Simulation summary

Calculations on the V_Ga-Fe_Ga complex in GaN (gallium nitride) (q = -2, S = 3, approximate C1 symmetry) with PBEsol on HSE06 geometries (remark: not a gapped ground state in this method) yield a total iron spin population of 3.77 electrons, a total gallium spin population of 0.19 electrons and a total nitrogen spin population of 2.04 electrons.